Simulation summary

Q: What does GGA-PBEsol give for O<sub>4</sub>W<sub>2</sub>Zn (#227) (-1.5% isotropic strain within the (111) plane)?
A: The volume is 11 Å3/atom.

Task: estimate the r²SCAN result for BaSrHgSb2 (Cmc21).
Answer: average electron effective mass 0.12 mₑ

Q: What does PET-MAD-S 1.6 (machine-learned potential) give for CdSe<sub>3</sub>TeZn<sub>3</sub> (#160)?
A: The Hill-averaged shear modulus G<sub>H</sub> is 24.00 GPa, the Hill-averaged Young's modulus is 62.54 GPa, the elastic modulus C<sub>11</sub> is 91.64 GPa, the elastic modulus C<sub>12</sub> is 38.19 GPa, the elastic modulus C<sub>13</sub> is 30.69 GPa and the elastic modulus C<sub>33</sub> is 94.41 GPa.

Q: What does B3PW91 give for AlCuMg<sub>2</sub>S<sub>4</sub> (#82)?
A: The volume is 21 Å3/atom.